Computed values

Task: estimate the DFT (PBEsol) result for Mg2Zn4SeTe5 [P3m1].
Answer: me* 0.13 m_e

Task: estimate the DFT (PBEsol) result for yttrium bromide [P63/m, hexagonal] (cell parameters taken from CeBr3).
Answer: me* 1.34 m_e

Task: estimate the WC result for cesium hexachlorotantalate [F-43m, cubic].
Answer: me* 2.31 m_e

Q: What does BLYP give for Y2Ba2S5 [Ima2, orthorhombic]?
A: The me* is 0.46 m_e.